First-principles data

We ran HSE06 + SOC on the AlGaSb (Al content 12.5%)–In$_{0.0625}$Al$_{0.25}$Ga$_{0.6875}$Sb heterointerface grown on GaSb(001) and found that its CBO (In$_{0.0625}$Al$_{0.25}$Ga$_{0.6875}$Sb relative to Al$_{0.125}$Ga$_{0.875}$Sb) is 0.101 eV, its VBO (Al$_{0.125}$Ga$_{0.875}$Sb relative to In$_{0.0625}$Al$_{0.25}$Ga$_{0.6875}$Sb) is 0.027 eV, its calculated energy gap of Al$_{0.125}$Ga$_{0.875}$Sb is 0.716 eV and its calculated energy gap of In$_{0.0625}$Al$_{0.25}$Ga$_{0.6875}$Sb is 0.844 eV. We ran r²SCAN+rVV10 on a monoclinic TaSb$_2$ (001)/monoclinic As$_2$S$_3$ (010) junction and found that its minimum atom–atom distance between film and substrate is 2.32 angstrom and its interface dipole potential is -1.11 eV.